Simulation summary

[DFT (PBE)] zinc-blende AlAs (F-43m), +0.8% biaxial strain in the (111) plane: conduction-band effective mass = 0.33 m₀ [measured: unstrained AlAs (zincblende, F-43m): electron mass = 0.35 m_e (X minimum)]
[PBEsol+D3(BJ)] wurtzite aluminum nitride (P6_3mc, no. 186): conduction-band effective mass = 0.30 m₀
[DFT (PBEsol)] cubic CaMg3S4 (Pm-3m, no. 221): conduction-band effective mass = 0.34 m₀
[r2SCAN meta-GGA] rock-salt sodium bromide: conduction-band effective mass = 0.32 m₀
[DFT-LDA] rhombohedral AgCNO (R3m, no. 160): conduction-band effective mass = 0.61 m₀
[DFT (PBEsol)] tetragonal PTO (P4mm, no. 99), at 5 GPa (remark: doubtful): conduction-band effective mass = 0.71 m₀
[DFT (PBE)] tetragonal AlGaP2 (P-4m2, no. 115), +3.6% biaxial strain in the (110) plane, other dimensions held (remark: doubtful): conduction-band effective mass = 0.19 m₀
[DFT (PBEsol)] rhombohedral ZnGeN2 (zinc germanium nitride) (R-3m, no. 166): conduction-band effective mass = 0.43 m₀